Simulation summary

Zn₃AuMg₂ (Fmmm, orthorhombic) was studied in DFT (r2SCAN), where its d_NN(Zn–Zn) equals 2.49 Å, its shortest Au–Zn bond length equals 2.58 Å, its shortest Mg–Zn bond length equals 2.92 Å and its shortest Mg–Au bond length equals 2.94 Å.
RbTlSiTe2S (C2/m) was studied in r2SCAN+rVV10, where its shortest Si–S bond length equals 2.19 Å, its shortest Si–Te bond length equals 2.46 Å, its shortest Tl–Te bond length equals 3.18 Å and its shortest Rb–S bond length equals 3.50 Å.
Within DFT (r2SCAN), BaCa₂As₂O₈ (R3̄, rhombohedral) is found to have a shortest As–O bond length of 1.68 Å, a shortest Ca–O bond length of 2.37 Å and a shortest Ba–O bond length of 2.72 Å.
Within r2SCAN+rVV10, Sn₂CdBaF₈ (P2/m, monoclinic) is found to have a shortest Cd–F bond length of 2.10 Å, a shortest Sn–F bond length of 2.13 Å and a shortest Ba–F bond length of 2.58 Å.
BiGaCl4 (C2/c) was studied in r2SCAN+rVV10, where its shortest Bi–Cl bond length equals 2.64 Å and its shortest Ga–Cl bond length equals 2.88 Å.
Within DFT (r2SCAN), Zn₅CuZr (P4/mmm, tetragonal) is found to have a shortest Cu–Zn bond length of 2.45 Å, a d_NN(Zn–Zn) of 2.64 Å and a shortest Zr–Zn bond length of 2.81 Å.
AlPd₂Y₆ (Immm, orthorhombic) was studied in DFT (r2SCAN), where its d_NN(Pd–Pd) equals 2.75 Å, its shortest Y–Pd bond length equals 2.76 Å and its shortest Y–Al bond length equals 3.09 Å.
Ni₃Fe₂Ca (P6/mmm, hexagonal) was studied in DFT (r2SCAN), where its shortest Fe–Ni bond length equals 2.41 Å and its shortest Ca–Fe bond length equals 2.93 Å.
Within r2SCAN+U, RbCrP₂O₈ (P3̄, trigonal) is found to have a shortest P–O bond length of 1.49 Å, a shortest Cr–O bond length of 1.87 Å and a shortest Rb–O bond length of 3.00 Å.
Within r2SCAN+rVV10, PtTl₂I₄ (P4/mmm, tetragonal) is found to have a shortest Pt–I bond length of 2.62 Å and a shortest Tl–I bond length of 3.57 Å.
Ca₄H₅Si₃B₅O₂₀ (P1, triclinic) was studied in DFT (r2SCAN), where its shortest H–O bond length equals 0.97 Å, its shortest B–O bond length equals 1.45 Å, its shortest Si–O bond length equals 1.57 Å and its shortest Ca–O bond length equals 2.24 Å.
RhPt3Ga2 (Pmc21) was studied in DFT (r2SCAN), where its shortest Pt–Ga bond length equals 2.52 Å and its shortest Rh–Ga bond length equals 2.54 Å.
BiPt₂BaSb (P2₁/m, monoclinic) was studied in r2SCAN+rVV10, where its shortest Pt–Sb bond length equals 2.65 Å, its shortest Pt–Bi bond length equals 2.81 Å and its shortest Ba–Pt bond length equals 3.28 Å.
RuI₃Br (P2₁/m, monoclinic) was studied in r2SCAN+rVV10, where its shortest Ru–Br bond length equals 2.51 Å and its shortest Ru–I bond length equals 2.59 Å.
PaCaO₂N (I4/mcm, tetragonal) was studied in DFT (r2SCAN), where its shortest Pa–N bond length equals 2.15 Å, its shortest Pa–O bond length equals 2.24 Å and its shortest Ca–O bond length equals 2.53 Å.
Within DFT (r2SCAN), In₆Ir₄Sr (I4̄2m, tetragonal) is found to have a shortest Ir–In bond length of 2.61 Å and a shortest Sr–Ir bond length of 3.40 Å.